Simulation summary

[r²SCAN+D3(BJ)] Pt2TeS3 in P-3m1 (remark: doubtful: the cell and its end members may not have kept one structure): energy of mixing from PtS2 and PtTe2 in the P-3m1 structure = 32.20 meV/atom
[r²SCAN+D3(BJ)-ATM+SOC] ordered PtTe1.25S0.75 in P3m1 (remark: doubtful: it includes the strain energy of another functional's geometry): energy of mixing from PtS2 and PtTe2 in the P-3m1 structure = 56.90 meV/atom